Calculated properties

Formula & Symmetry & Functional & Net moment [μB per atom] \\
\hline
trigonal lithium cadmium phosphide Li$_4$CdP$_2$ & P3m1, #156 & r2SCAN+rVV10 & 0.0 \\
triclinic lithium thallium beryllium chloride Li$_4$Tl$_2$BeCl$_{12}$ & P1, #1 & r2SCAN+rVV10 & 0.0 \\